Computed values

r2SCAN predicts that an O atom (bonded to 1 In, 1 Ga and 1 Zn; 3.44 Å from the defect) at an O vacancy holding one H (charge +1; as H on metal; the missing O was bonded to 3 In; nearest metals In at 2.0 Å, In at 2.1 Å, In at 2.3 Å, Zn at 3.1 Å and In at 3.1 Å) in amorphous InGaZnO4 (remark: such values missed their lab check; a learned potential made the glass) has a quadrupole coupling C_Q of ¹⁷O of 5.18 MHz and a field-gradient asymmetry η of 0.79.